Computed values

## alpha-Al2O3, Hf-Ca pair (Hf_Al–Ca_Al), charge +2, spin 1, about C1 symmetry, nucleus: Al with 6 O at 1.79 to 2.20 Å, 2.2 Å from the atom with the most spin
HSE06 results
remark: the isotropic part lacks core polarization
smallest-magnitude principal value of the ²⁷Al hyperfine tensor: -10.7 MHz
intermediate-magnitude principal component of A(²⁷Al): -11.3 MHz
largest-magnitude principal value of the ²⁷Al hyperfine tensor: -11.6 MHz